First-principles data

Q: What does MACE-MPA-0 (machine-learned potential) give for Zr_{Ti} in Ti6Pt7Al16 (Fm-3m, cubic) (1 in 6)?
A: The substitutional energy is -0.49 eV.

Task: estimate the optB88-vdW result for Lu_{Hf} (15-fold site) in Hf2TiPd4As4 (P1, triclinic) (1 in 6) (remark: doubtful: it includes the strain energy of another functional's geometry).
Answer: substitutional energy -0.46 eV

Q: What does HSE give for Ga_{Cd} (next to 1 S, 2 Se and 1 Te) in Cd5SSeTe3 (P1, triclinic) (1 in 15) (remark: doubtful: it includes the strain energy of another functional's geometry)?
A: The substitutional energy is 1.28 eV.

Q: What does HSE give for Cl_{B} (site 1 of 5) in magnesium heptaboride (C2/m, monoclinic) (1 in 56) (remark: doubtful: it includes the strain energy of another functional's geometry)?
A: The substitutional energy is 8.02 eV.

Q: What does MACE-MPA-0 (machine-learned potential) give for Si_{Al} (site 2 of 5) in In3Al5PAs7 (Cm, monoclinic) (1 in 15)?
A: The substitutional energy is 1.28 eV.

Q: What does PET-OMat-S (machine-learned potential) give for Al_{Zn} in ZnSb2 (P43212, tetragonal) (1 in 8)?
A: The substitutional energy is 0.34 eV.

Task: estimate the r²SCAN+D3(BJ) result for Ca_{Lu} in fergusonite lutetium niobate (1 in 4).
Answer: substitutional energy 4.26 eV

Q: What does r²SCAN+rVV10 give for Ru_{Rh} (site 1 of 2) in IrRh3 (I4/mmm, tetragonal) (1 in 24)?
A: The substitutional energy is 0.08 eV.

Q: What does r²SCAN+D3(BJ)-ATM give for P_{S} (site 1 of 7) in In8SeS7 (Pm, monoclinic) (1 in 14)?
A: The substitutional energy is 2.37 eV.

Task: estimate the PET-OMat-S (machine-learned potential) result for Ga_{Zn} in AuCu2Zn (Pmm2, orthorhombic) (1 in 8).
Answer: substitutional energy 0.05 eV

Task: estimate the GGA-PBEsol result for In_{Pd} in TiPd (P4/mmm, tetragonal) (1 in 16).
Answer: substitutional energy 0.89 eV

Q: What does SG4 give for Zr_{Ca} (18-fold site) in Ca3Au9Sn2 (C2/m, monoclinic) (1 in 6) (remark: doubtful: it includes the strain energy of another functional's geometry)?
A: The substitutional energy is 0.56 eV.

Q: What does BLYP give for Rh_{Sr} (10-fold site) in palmierite-type strontium orthovanadate (1 in 6) (remark: doubtful: it includes the strain energy of another functional's geometry)?
A: The substitutional energy is 8.86 eV.

Q: What does GGA-PBEsol give for Si substituting for Al in YAlGeO5 (Pbam) (1 in 4)?
A: The substitutional energy is 2.76 eV.

Q: What does HSE give for Co_{Ni} (4-fold site) in Sr2IrNi3Sn4 (P-4m2, tetragonal) (1 in 12)?
A: The substitutional energy is 0.83 eV.

Task: estimate the PBEsol+D3(BJ) result for Bi_{Si} in silicon disulfide (P21/c, monoclinic) (1 in 12) (remark: doubtful: it includes the strain energy of another functional's geometry).
Answer: substitutional energy 2.85 eV

Task: estimate the GGA-PBEsol result for Sn substituting for Hf (site 1 of 2) in Hf2CSe (R3m) (1 in 14).
Answer: substitutional energy 5.04 eV

Q: What does GGA-PBEsol give for Mn_{Cd} (site 1 of 2) in Mg2BeCdS4 (R3m, rhombohedral) (1 in 6)?
A: The substitutional energy is 0.18 eV.

Task: estimate the LDA result for I_{S} (next to 3 Mo) in TaMoS4 (P-6m2, hexagonal) (1 in 16) (remark: doubtful: it includes the strain energy of another functional's geometry).
Answer: substitutional energy 1.02 eV

Task: estimate the r²SCAN result for Os_{Fe} (13-fold site) in diiron silicide (P-62m, hexagonal) (1 in 18).
Answer: substitutional energy 0.23 eV

Task: estimate the HSE result for Y_{Sc} (5-fold site) in Sc2Zn2O5 (R3m, rhombohedral) (1 in 8).
Answer: substitutional energy 1.25 eV

Q: What does BEEF-vdW give for Cd_{Al} in CaF2-type platinum dialuminide (1 in 16)?
A: The substitutional energy is 1.30 eV.

Task: estimate the GGA-PBEsol result for Sb_{Sn} (3-fold site) in Sn2Ge4SeTe5 (P3m1, trigonal) (1 in 6).
Answer: substitutional energy 0.92 eV

Q: What does PET-OMat-S (machine-learned potential) give for Os substituting for Ru in Ru2B3 (P63/mmc) (1 in 16)?
A: The substitutional energy is 0.12 eV.

Task: estimate the HSE result for Te_{S} in Be2Zn3SSe4 (I-4m2, tetragonal) (1 in 5).
Answer: substitutional energy 1.07 eV

Q: What does SevenNet-l3i5 (machine-learned potential) give for In_{Cu} in 2H-YCuO2 (1 in 8)?
A: The substitutional energy is 0.30 eV.

Task: estimate the GGA-PBEsol result for Ta substituting for Pt in B20 PtAl (P213) (1 in 32).
Answer: substitutional energy 3.36 eV

Task: estimate the r²SCAN result for Pb_{Pt} in fluorite-type PtSn2 (1 in 8) (remark: doubtful).
Answer: substitutional energy 3.52 eV

Task: estimate the GGA-PBEsol result for Cu substituting for Au in Ca2Pd3AuSi4 (P-4m2) (1 in 4).
Answer: substitutional energy 0.24 eV

Q: What does GGA-PBEsol give for Rh_{Cu} in cuprite cuprous oxide (1 in 16)?
A: The substitutional energy is 1.23 eV.

Task: estimate the r²SCAN+D4 result for Cu substituting for Zn (site 3 of 5) in Be5Zn5S8Te2 (Cm) (1 in 10).
Answer: substitutional energy 1.02 eV

Task: estimate the LDA result for Au_{In} in cubic indium nitride (1 in 27) (remark: doubtful: it includes the strain energy of another functional's geometry).
Answer: substitutional energy 4.38 eV